Calculated properties

Within scalar-relativistic r²SCAN, an isolated pair of neutral He and Kr atoms (lowest electronic state found, relative to the separate atoms) (remark: this method missed its lab check on noble gases' repulsion below 80 eV) is found to have an interaction energy (0.07 Å apart) of 8678.7 eV, an interaction energy (0.1 Å apart) of 5088.2 eV, an interaction energy (0.125 Å apart) of 3543.2 eV, an interaction energy (0.15 Å apart) of 2574.1 eV, an interaction energy (0.2 Å apart) of 1477.8 eV and an interaction energy (0.25 Å apart) of 928.6 eV.
the isolated neutral Y–Os diatomic system (lowest state found, referenced to the free atoms) was studied in scalar-relativistic MP2 (remark: not checked against measurements; lacks spin-orbit coupling, which matters here; less sure, as one determinant describes the pair poorly), where its interaction energy (2 Å apart) equals -4.088 eV.